Calculated properties

Within PBEsol, Zr3Au2In (space group No. 123) is found to have a volume of 19.7 Å³ per atom.

Within r2SCAN, the (11-20) surface plane of CaScCu2Ga2 (space group No. 164) (8.6 Å thin film) is found to have a computed band gap of 0.00 eV.

Within PBEsol, the (010) surface plane of Sc2Mn2Ga2C (space group No. 12) (6.6 Å thin film) is found to have a density of states within about 0.2 eV of the Fermi level of 0.757 states/eV per atom, a spin polarisation near the Fermi level of -5.23 % and a largest spin moment on one atom of 2.355 μB.

Within HSE06, Ca4ZrPd5 (space group P4/mmm) (remark: doubtful: it includes the strain energy of another functional's geometry) is found to have a formation energy of -0.76 eV per atom.

Within SevenNet-l3i5 (machine-learned potential), neutral Vac_{Ta} (next to 8 Ru, 4 Ta and 2 Ti) in TiTaRu2 (space group No. 65) (24 atoms per supercell, pure elements as reference) is found to have a formation energy of 1.43 eV.

Ag9Cu (space group No. 83) was studied in r2SCAN, where its formation energy equals 0.04 eV per atom.

Ni_{Ir} in TiIrCo6 (space group No. 123) (on 1 of 4 sublattice sites) was studied in r2SCAN (remark: doubtful), where its substitution energy equals -0.11 eV.

Within r2SCAN, the (0001) surface plane of BaPb3 (space group No. 166) (5.7 Å thin film) is found to have a surface energy of 0.34 J/m².

Ir4YBiO12 (space group No. 12) was studied in HSE06 (remark: doubtful: the cell isn't fully relaxed), where its formation energy equals -1.12 eV per atom.

Within HSE06, monazite-type CaSO4 (space group P21/c) is found to have a formation energy of -2.27 eV per atom. In the lab, CaSO4 (Cmcm) shows a formation enthalpy of -1432.7 kJ/mol (298 K).

Within r2SCAN+SOC, the (010) surface plane of ordered LaGa0.5Al2.5 (space group No. 38) (16.5 Å thin film) is found to have a work function of 3.47 eV.

Ca substituting for Mg in MgZrRhZn (space group F-43m) (1 in 8) was studied in r2SCAN, where its lattice constant a equals 6.493 Å, its mean distance from the doped site to its 8 nearest neighbours equals 2.885 Å and its change in volume per atom equals 1.727 %.

CaPdGa2Si (space group No. 5) was studied in vdW-DF-C09, where its density of states within about 0.4 eV of the Fermi level equals 0.309 states/eV per atom.

The (010) surface of Hg2Zn3Se4Te (space group R3m) (4.2 Å film) was studied in r2SCAN, where its computed band gap equals 1.95 eV.

Within r2SCAN+SOC, Lu_{Pd} in TaPd (space group No. 129) (on 1 of 16 sublattice sites) is found to have a density of states within about 0.4 eV of the Fermi level of 0.664 states/eV per atom.

Within HSE06, Ge_{Ga} (site 4 of 7) in Ga7P3As4 (space group No. 44) (on 1 of 14 sublattice sites) is found to have a substitution energy of 1.90 eV.

Within r2SCAN, Ga_{Ir} in Cu3Au-type VIr3 (on 1 of 24 sublattice sites) is found to have a density of states within about 0.4 eV of the Fermi level of 0.632 states/eV per atom.

LaZr8 (space group No. 139) was studied in PET-OMAD-S (machine-learned potential), where its elastic constant C44 equals 33.28 GPa, its Poisson's ratio (Hill average) equals 0.420, its longitudinal speed of sound in a polycrystal equals 3.619 km/s, its transverse speed of sound in a polycrystal equals 1.344 km/s and its elastic Debye temperature equals 159.1 K.

Within PBEsol, a neutral Bi vacancy in YIrBi (space group P31m) (27-atom cell, from the pure elements) is found to have a formation energy of 2.16 eV.

NbMoSe2Te2 (space group No. 8) was studied in rev-vdW-DF2, where its volume equals 23.4 Å³ per atom.

Within TASK, the (11-20) surface of Mg2Pb3S3Se2 (space group R3m) (4.0 Å film) is found to have an electron affinity of 1.87 eV.

The (111) surface plane of CuSn2 (space group No. 225) (18.5 Å thin film) was studied in PBEsol, where its surface energy equals 0.58 J/m².

Within PBEsol, the (11-20) surface plane of NaYSSe (space group No. 160) (8.0 Å thin film) is found to have an ionization potential of 4.98 eV.

Within HSE06, strontium zinc oxide (space group No. 33) (remark: doubtful) is found to have a hole mass (harmonic mean over directions) of 6.200 m_e.

Within optPBE-vdW, the (100) surface plane of Cu2InAlTe4 (space group No. 121) (12.2 Å thin film) (remark: doubtful: it includes the strain energy of another functional's geometry) is found to have a surface energy of 0.52 J/m².

Within PBEsol, neutral Vac_{Rh} in BaRhPt2Ga4 (space group No. 166) (32 atoms per supercell, pure elements as reference) is found to have a formation energy of 0.74 eV.

Within r2SCAN, HfSnS4 (space group No. 74) is found to have a lattice constant a of 7.302 Å, a lattice constant b of 7.348 Å and a lattice constant c of 10.50 Å.

Neutral Mo_{S} (next to 2 Mo and 1 W) in a sheet of ZrWMoS6 (27-atom host supercell) was studied in r2SCAN (remark: doubtful), where its work function equals 5.80 eV.

Within HSE06, Ga_{Zn} in Mg2HgZnTe4 (space group No. 115) (on 1 of 4 sublattice sites) is found to have a computed gap between filled and empty levels of 0.000 eV.

Within SCAN+rVV10, Ag_{Te} (6-fold site) in Te4O9 (space group No. 148) (on 1 of 8 sublattice sites) is found to have a computed widest gap near the Fermi level of 1.519 eV and a computed gap between filled and empty levels of 0.000 eV.

Within r2SCAN, neutral Vac_{Nb} in NiNbO4 (space group No. 109) (36 atoms per supercell, pure elements as reference) is found to have a formation energy of 15.56 eV.

Within HISS, Eu_{Ba} in cubic barium disilicide (on 1 of 8 sublattice sites) is found to have a computed widest gap near the Fermi level of 0.528 eV, a computed gap between filled and empty levels of 0.528 eV, a net spin moment of the cell of 7 μB and a largest spin moment on one atom of 7.003 μB. Measurements on undoped BaSi2 (phase not stated) find a band gap of 1.3 eV (indirect, approximate).